DFT results

Compound & Symmetry & Case & Theory & Remark & net magnetization [μB/atom] \\
\hline
AlCoPtNi & Pmmm & +2% axial strain in the [001] direction & GGA-PBE & - & 0.45 \\
Pb$_{2}$TiTaO$_{6}$ & P4/mmm & under uniaxial strain of +1.6% in the [110] direction, other dimensions fixed & GGA-PBEsol & doubtful & 0.00 \\